First-principles data

| compound | symmetry | system | measured | method | remark | result |
|---|---|---|---|---|---|---|
| PbZn3TeSe2S | Pm, monoclinic | - | - | BEEF-vdW | - | volume 27.7 Å³/atom |
| Mg2Cd3ZnTe6 | C222 | - | - | r²SCAN | - | electron effective mass 0.14 m0 |
| BaCu2HfTe4 | I222, orthorhombic | - | - | DD-r²SCANH | - | calculated band gap 2.12 eV |
| Si5C4Ge | I-4m2 | - | - | GGA-PBEsol | without LO-TO splitting | highest Γ-point phonon frequency 802 1/cm |
| Cr2MoVN4 | P3m1, trigonal | - | - | TM | - | volume 8.7 Å³/atom |
| magnesite (MgCO3) | R-3c, rhombohedral | -1.5% uniaxial strain along [1-100] | - | HSE | - | calculated lowest direct bandgap 7.611 eV |
| ScAgCuIn | F-43m, cubic | -1% biaxial strain in the (001) plane | - | GGA-PBEsol | - | density of states within about 0.2 eV of the Fermi energy 0.378 states/eV per atom; mean magnitude of the group velocity on the Fermi surface 5.943 10⁵ m/s; energy relative to the unstrained structure 0.981 meV/atom; average in-plane stress (σ_xx + σ_yy)/2 (tensile > 0) -0.815 GPa |
| ReB2-type RuB2 | P63/mmc, hexagonal | -1% uniaxial strain along [0001] | - | r²SCAN | without LO-TO splitting | highest Γ-point phonon frequency 721 1/cm |
| Ta3W2V | P4/mmm, tetragonal | - | - | GGA-PBEsol | without LO-TO splitting | highest Γ-point phonon frequency 241 1/cm |
| TiNbNi2Zn2 | P-3m1 | at 20 GPa | - | HSE | doubtful | density of states within about 0.2 eV of the Fermi energy 0.320 states/eV per atom |
| CsKRb2Mg4P4 | I4mm, tetragonal | +2% biaxial strain in the (100) plane, other dimensions held | - | r²SCAN | - | energy relative to the unstrained structure 4.261 meV/atom; average in-plane stress (σ_xx + σ_yy)/2 (tensile > 0) 1.176 GPa |
| ScGaAlN3 | P3m1 | - | - | GGA-PBEsol | - | Debye temperature (elastic) 811.5 K |
| Ni2AuGa | P4/mmm | -1.2% biaxial strain in the (001) plane | - | HSE | - | calculated band gap 0.00 eV |
| BaZn | Cmcm, orthorhombic | - | - | r²SCAN | - | resistivity ρ at 300 K 99.8 μΩ·cm |
| Ta5TiCN5 | P3m1, trigonal | - | - | HSE | - | formation enthalpy -1.15 eV per atom |
| SrAl4O7 | C2/c, monoclinic | +2% biaxial strain in the (001) plane, other dimensions held | SrAl4O7 (C2/c): optical gap = 5.11 eV (powder, doped with 15% Dy3+, combustion synthesis, UV absorption) | SCAN+rVV10 | - | calculated band gap 4.07 eV |
| WMo2S4Te2 | Cm, monoclinic | - | - | HSE06+D3(BJ) | - | calculated lowest direct bandgap 1.854 eV |
| Mg2CdZnO4 | P-4m2 | +3% biaxial strain in the (001) plane, other dimensions held | - | DFT-LDA | - | energy relative to the unstrained structure 18.41 meV/atom; average in-plane stress (σ_xx + σ_yy)/2 (tensile > 0) 7.411 GPa |
| MoSi4C5 | P3m1, trigonal | - | - | HSE | - | formation enthalpy -0.02 eV per atom |
| Ti4CAs2N | P-3m1, trigonal | - | - | GGA-PBEsol | - | incompressibility 188 GPa |
| ZrGaAl2 | I4/mmm, tetragonal | - | - | MACE-MPA-0 (machine-learned potential) | - | incompressibility 96 GPa |
| HfTi2Te6 | P-31m, trigonal | -3% biaxial strain in the (0001) plane | - | PBEsol+DMFT | - | maximum dynamically screened moment of a d shell in the paramagnetic state 0.136 μB; largest instantaneous d-shell magnetic moment 1.556 μB; effective mass enhancement 1.121 |
| Fe3Zn | P4/mmm | - | - | DFT-LDA | - | magnetic moment per atom 1.76 μ_B/atom |
| Pb2Zn2S3Se | R3m, rhombohedral | - | - | GGA-PBEsol | - | volume 26.2 Å³/atom |
| BaCa2SeO6 | R-3 | - | - | r²SCAN | - | lowest optical phonon frequency at Γ (imaginary shown as negative) 90.20 1/cm; average high-frequency dielectric constant 3.558; direction-averaged n(0) 1.886; refractive index difference n_e − n_o -0.015 |
| KScO2 | P4/nmm, tetragonal | - | - | PET-OMAD-S (machine-learned potential) | - | average lattice thermal conductivity at room temperature 4.913 W/(m K); lattice thermal conductivity perpendicular to the c axis at room temperature 6.030 W/(m K); lattice contribution to the c-axis thermal conductivity at room temperature 2.678 W/(m K); isotopically pure lattice thermal conductivity κ_pure at room temperature, averaged over x, y and z 4.930 W/(m K) |
| Sn2PbSi | R3m, rhombohedral | - | - | r²SCAN+rVV10 | - | formation enthalpy 0.22 eV per atom |
| Ta2Nb2AsN3 | Pmm2 | -1.6% biaxial strain in the (001) plane | - | BEEF-vdW | - | volume 12.4 Å³/atom |
| NiAl4 | R-3m, rhombohedral | - | - | r²SCAN | without LO-TO splitting | highest Γ-point phonon frequency 351 1/cm |
| BaAu | P63/mmc, hexagonal | - | - | r²SCAN | - | lowest optical phonon frequency at Γ (imaginary shown as negative) 48.40 1/cm |
| Nb3W5 | I-4m2, tetragonal | - | - | PET-OMAD-S (machine-learned potential) | - | single-crystal elastic constant C44 80.57 GPa; Voigt-Reuss-Hill Poisson ratio ν_VRH 0.342; longitudinal acoustic velocity (polycrystalline average) 4.783 km/s; v_t (polycrystal) 2.342 km/s; Debye temperature (elastic) 308.9 K |
| HgZn4S3Te2 | Imm2, orthorhombic | - | - | HSE | - | calculated lowest direct bandgap 1.279 eV |